Simulation summary

We ran DFT (r2SCAN) on InSb (space group F-43m) doped with 9.0×10²⁰ cm⁻³ Mg occupying 6.25% of the In sublattice (neutral dopant repeated periodically, cell clamped at the dopant-free r2SCAN+rVV10 lattice, SO coupling ignored) (remark: the same calculation in HSE06 missed its lab check) and found that its upward shift of the absorption onset energy is 0.743 eV, its optical m* for p-type carriers is 0.420 m_0 and its unscreened Drude plasma energy is 1.72 eV.

We ran DFT (r2SCAN) on a Zn atom (bonded to 3 O; to 4 O without the defect; 2.35 Å from the defect) at an O vacancy (charge +2; the missing O was bonded to 1 In and 3 Zn; nearest metals Zn at 2.3 Å, Zn at 2.3 Å, Zn at 2.5 Å, In at 2.5 Å and Zn at 3.1 Å) in amorphous ternary oxide containing indium and zinc in a mole ratio of 1 to 3 (remark: not checked against measurements; a learned potential made the glass; includes a lasting rearrangement of the glass; without the cell's charged background, about 0.2 eV higher per unit of positive charge; with the core hole its sign may differ) and found that its Zn 1s BE shift (initial state only) vs. mean Zn BE of the defect-free film is 0.68 eV and its initial-state Zn 1s core-level binding energy shift relative to the same atom in the defect-free structure is 0.70 eV.

We ran HSE06 on r²SCAN geometries on an O atom (bonded to 2 Ga and 1 Zn; 3.84 Å from the defect) at an O vacancy (charge +2; the missing O was bonded to 3 Ga; nearest metals Ga at 2.3 Å, Ga at 2.4 Å, Ga at 2.7 Å, Zn at 2.9 Å and Ga at 3.1 Å) in amorphous Ga-Zn oxide (Ga:Zn = 2:1) (remark: such values missed their lab check; a learned potential made the glass; includes a lasting rearrangement of the glass) and found that its nuclear quadrupole coupling constant C_Q of ¹⁷O is -4.98 MHz.

When H interstitial in amorphous In-W-O (In:W = 14:1) (156-atom supercell, sample 3) is calculated with r²SCAN + transition-state theory (remark: a learned potential made the glass; the activation energy is too high, to judge by measurements on In-Ga-Zn oxides), the lg(D / cm² s⁻¹) at 100 °C for q = +1 is -18.1, the lg(D / cm² s⁻¹) at 200 °C for q = +1 is -14.8, the lg(D / cm² s⁻¹) at 300 °C for q = +1 is -12.6 and the lg(D / cm² s⁻¹) at 400 °C for q = +1 is -11.0.

We ran PBEsol ΔSCF on r²SCAN+rVV10 geometries on a C atom (bonded to 3 H and In; one of 3 alike) of intact adsorbed InMe3 on α-quartz SiO2(10-10) with 7.6 vicinal silanols per nm² (coverage 0.76 per nm²) (remark: its lab check passed, but had no case like this) and found that its C 1s BE (vs. E<sub>vac</sub> of the adsorbate-free surface, one-point calibration to experiment) is 289.03 eV.

We ran binary-encounter-Bethe (BEB) theory on Hartree-Fock orbitals with an ωB97M-V threshold on gaseous MePO3H2 (name: methylphosphonic acid) (remark: this method missed its lab check) and found that its peak electron-impact TICS is 9.78 Å².

When interstitial Ta in Nb2N (space group P-31m) is calculated with RPBE on r²SCAN geometries (remark: not checked against measurements; a lower, disordered structure isn't counted; it pushes an atom of Nb off its site), the E<sub>sol</sub>(Ta) vs. bulk Ta is 7.67 eV.

We ran HSE06 on r²SCAN geometries on an O atom (bonded to 2 In and 2 Ga; 3.94 Å from the defect) at interstitial H (charge -1; as H on metal; nearest metals In at 1.7 Å, Ga at 2.6 Å, In at 2.8 Å, In at 3.0 Å and In at 3.4 Å) in amorphous In-Ga oxide (In:Ga = 2:1) (remark: such values missed their lab check; a learned potential made the glass; usually not the lowest form at this charge; includes a lasting rearrangement of the glass; the sign means little, as η is near 1) and found that its nuclear quadrupole coupling constant C_Q of ¹⁷O is 1.72 MHz.

When the two-HF pathway for Si–O cleavage in the Si(OSiH<sub>3</sub>)(OH)<sub>2</sub>-OH model of SiO<sub>2</sub> in aqueous solution (microsolvated by 3 additional H2O, c(preassociated etchant) = 1 mol/L, associative path) is calculated with PBE0-D3(BJ)/SMD//B3LYP-D4 (remark: this method missed its lab check), the Gibbs energy change ΔG for forming the prereaction complex from the separated reactants at 25 °C is 18.1 kJ mol⁻¹, the Gibbs free energy of the first transition state (Si-F bond formation and H transfer) relative to the separated reactants at 25 °C is 60.9 kJ mol⁻¹, the Gibbs free energy at 25 °C of adduct intermediate Int1 referenced to the infinitely separated reactants is 40.1 kJ mol⁻¹, the Gibbs free energy change from the isolated reactants to the second transition state (involving 3 H transfers) at 25 °C is 44.0 kJ mol⁻¹, the relative Gibbs energy of the adduct INT2 (25 °C, separated reactants as zero) is 22.7 kJ mol⁻¹ and the ΔG(INT3, adduct) vs. separated reactants at 25 °C is 28.2 kJ mol⁻¹.

We ran ωB97M-V//ωB97X-D3(BJ) on the gas-phase dissociation Pt(CO)2(NMe3)⁺ → Pt(CO)2⁺ + NMe3 (remark: not checked against measurements; far from the other functionals) and found that its 0 K dissociation energy is 2.30 eV.

We ran PBEsol ΔSCF on r²SCAN+rVV10 geometries on a Cl atom (in BCl2; bonded to B) of the adsorbed product of the step BCl3 → BCl2* + Cl* on bare Cu(111) surface (adsorbed at a surface density of 1.14 × 10¹⁴ per cm²) (remark: not checked against measurements; the product may have lower forms) and found that its Cl 2p3/2 binding energy shift relative to Cl bonded to B in gas-phase BCl<sub>3</sub> (work function of the adsorbate-free surface added) is -2.93 eV.

When an In atom (bonded to 5 O; 3.60 Å from the defect) at an O vacancy (charge +2; the missing O was bonded to 4 In; nearest metals In at 1.8 Å, In at 2.4 Å, In at 2.9 Å, In at 3.0 Å and Zn at 3.2 Å) in amorphous ternary oxide containing indium and zinc in a mole ratio of 5 to 1 is calculated with LAK on r²SCAN geometries (remark: such values missed their lab check, which had only other elements; a learned potential made the glass), the quadrupole coupling constant C_Q of ¹¹⁵In is -112 MHz.